Computed values

According to DD-RSH-CAM, the point defect W_Nb in Li4Ta3NbO12 in R3 has a transition level above valence band (+1/0) of 4.54 eV, a transition level below conduction band (+1/0) of 1.80 eV, a transition level above valence band (0/-1) of 4.95 eV and a transition level below conduction band (0/-1) of 1.40 eV. According to r2SCAN with HSE06 band edges, the point defect V_K in K2Zr(BO3)2 in R-3m (in the growth limit that most favours this defect) (remark: further charges may be stable) has a formation energy with Fermi level at valence band top (charge 0) of 1.60 eV and a formation energy with Fermi level at valence band top (charge -1) of 2.49 eV.